When InGa3P2As2 [R3m] is calculated with GFN1-xTB (tight binding), the atomic volume is 23.6 Å³ per atom.

When In5GaSb6 [P-4m2] is calculated with SCAN+rVV10, the atomic volume is 33.5 Å³ per atom.